Calculated properties

DFT-LDA predicts that high-pressure rhombohedral KO3Cl has a bulk elastic modulus of 28 GPa.

DFT (PBEsol) predicts that YAg2ScH8 (I-4) has an effective mass of electrons of 0.44 m₀.

DFT (PBE) predicts that Ge2Sb2Te5 (GST-225) (Cm) (ε_[001] = +3%, uniaxial) has a strain energy Es of 4.050 meV per atom and a uniaxial stress σ (positive in tension) of 1.234 GPa.

PET-OMat-S (machine-learned potential) gives Li4GeSiTe6 (Cm) a bulk elastic modulus of 22 GPa.

PET-OMAD-S (machine-learned potential) gives PbBi (C2/m) (-1.6% biaxial strain in the (001) plane) (remark: doubtful: it relaxed to a cell whose proportions differ from the given one's by over 8%) an average volume per atom of 32.5 Å³/atom.

DFT (r2SCAN) predicts that Zr2CN (P-3m1) has a unit-cell edge length a of 3.294 angstrom, a lattice constant c of 16.09 angstrom, a ρ_calc of 6.869 g/cm3 and a mean NN distance of 2.303 angstrom.

DFT (PBEsol) gives FeCoPdNi (Pmmm) (ε_[010] = +3%, uniaxial) a unit-cell edge length a of 3.508 angstrom, a b of 3.694 angstrom, a lattice constant c of 3.672 angstrom, a ρ_calc of 9.764 g/cm3, a mean NN distance of 2.539 angstrom and a shortest Pd nearest-neighbour distance of 2.539 angstrom.

SevenNet-l3i5 (machine-learned potential) predicts that K3Sb (P63/mmc) (+1% biaxial strain in the (0001) plane) has a lowest optical-branch frequency at the BZ center (negative for an imaginary mode) of 30.33 1/cm.

DFT (PBEsol) gives Ba2OsAlS6 (Fm-3m) a Poisson's ratio (Voigt–Reuss–Hill average) of 0.318, a polycrystalline longitudinal sound velocity of 4.909 km s⁻¹, a vt (polycrystal) of 2.537 km s⁻¹ and a Debye temperature from elastic constants of 306.9 K.

DFT (PBE) predicts that Na2AlInSi4O12 (C2) ((001) plane strained biaxially by +2.4%, remaining dimensions unchanged) has a directionally averaged hole effective mass (harmonic mean) of 3.425 m₀, a strain energy Es of 7.623 meV per atom and a half-trace of the in-plane stress tensor (compression negative) of 4.483 GPa.

LAK predicts that TiTaAl6 (Cmmm) (+1.5% biaxial strain in the (010) plane) has a DOS near EF (about ±0.2 eV) of 0.284 states/eV per atom.

SevenNet-0 (machine-learned potential) predicts that NaAgSn (P63/mmc) has a lowest optical-branch frequency at the BZ center (negative for an imaginary mode) of 31.82 1/cm.